Simulation summary

trigonal La3Pd2CuAl3 [P31m, trigonal], zirconium-on-lanthanum substitution, 1 in every 9 substituted by optB88-vdW -> density of states within about 0.4 eV of the Fermi level 0.562 states/eV per atom
hexagonal SnSiO4 [P63mc, hexagonal] by HSE06 -> mean electron mass 0.50 m_e
monoclinic La2Pt8Cu2AlGa3 [Pm, monoclinic] by r2SCAN -> mean distance from Al to its 7 nearest neighbours 2.591 Å, mean distance from Ga to its 7 nearest neighbours 2.616 Å
orthorhombic P2S3 [Pmn21, orthorhombic], arsenic-on-phosphorus substitution, 1 in every 16 substituted by PBEsol+D3(BJ) (remark: doubtful: it includes the strain energy of another functional's geometry) -> substitution energy 0.13 eV
monoclinic Cd8TeSe4S3 [Cm, monoclinic] by HSE06 -> mean distance from S to its 4 nearest neighbours 2.576 Å, mean distance from Te to its 4 nearest neighbours 2.776 Å
trigonal RbAgPtF6 [P312, trigonal] by HSE06 -> calculated widest gap near the Fermi level 4.254 eV, calculated gap between filled and empty levels 4.254 eV
orthorhombic MgZnSe2(010) [Pmc21, orthorhombic], 14.2 Å thin film by WC -> electron affinity 3.89 eV
cubic ZrCd3 [Pm-3m, cubic] by optB86b-vdW -> density of states within about 0.2 eV of the Fermi level 0.826 states/eV per atom, mean Fermi velocity 3.835 10⁵ m/s
orthorhombic Mg2CdS2Se [Cmc21, orthorhombic] by HISS -> calculated smallest direct gap 3.869 eV
cubic Y2PdGa [Fm-3m, cubic] by r2SCAN -> energy of formation -0.78 eV/atom
tetragonal Y2IrAuC [P4/mmm, tetragonal] by HISS -> elastic constant C33 499.5 GPa, elastic constant C44 43.22 GPa, Poisson's ratio (Hill average) 0.281
Ba2Mg3Si4 [P-1], Al substituting for Si (site 2 of 4), 1 in 16 by r2SCAN -> lattice constant a 4.628 Å, lattice constant b 6.503 Å, lattice constant c 15.75 Å, mean distance from the doped site to its 5 nearest neighbours 2.777 Å, change in volume per atom 1.054 %
cubic InSnBi(110) [F-43m, cubic], 10.3 Å thin film by PET-OMat-S (machine-learned potential) -> surface energy 0.22 J/m2
CrP2, (100) film, ca. 7 Å thick, outermost chromium exchanged for tungsten by PBEsol -> density of states within about 0.2 eV of the Fermi level 0.534 states/eV per atom
trigonal GaAl2N2P(11-20) [P3m1, trigonal], 10.0 Å thin film by r2SCAN+D3(BJ) -> surface energy 0.88 J/m2
rhombohedral In3Ga3Se8 [R-3m, rhombohedral] by optB88-vdW -> density of states within about 0.4 eV of the Fermi level 0.270 states/eV per atom
orthorhombic ZrNbO4F [P2221, orthorhombic], lanthanum-on-zirconium substitution, 1 in every 4 substituted by LDA (remark: doubtful: it includes the strain energy of another functional's geometry) -> substitution energy 2.37 eV
tetragonal Pb2FeTaO6(100) [I4/m, tetragonal], 8.4 Å thin film by rMS-RPBEl (remark: not the ground state) -> ionization energy 5.08 eV
tetragonal Mn2IrNi3Ga2 [P-4m2, tetragonal], gold-on-nickel substitution (site 2 of 3), 1 in every 12 substituted by optPBE-vdW -> density of states within about 0.4 eV of the Fermi level 0.579 states/eV per atom, spin polarisation near the Fermi level 12.11 %, net spin moment of the cell 31.49 μB, largest spin moment on one atom 3.277 μB
monoclinic Ge2Bi3SbTe8 [Cm, monoclinic] by HSE06 -> calculated band gap 0.56 eV
monoclinic LiRuBi2O6 [P21/c, monoclinic] by PBEsol+DMFT (remark: not the ground state) -> largest lasting moment of a d shell in the paramagnet 2.296 μB, largest instantaneous moment of a d shell 2.617 μB
Pd4Ag3Te [I4/mmm], neutral Te vacancy, 32-atom cell, from the pure elements by r2SCAN -> defect formation energy 1.85 eV
monoclinic PdNiSn4(001) [P21/c, monoclinic], 10.2 Å thin film by HSE06 -> calculated band gap 0.00 eV
monoclinic CaCu2Sb2O4Se2 [C2/m, monoclinic], germanium-on-antimony substitution, 1 in every 8 substituted by r2SCAN (remark: doubtful: it includes the strain energy of another functional's geometry) -> substitution energy 0.57 eV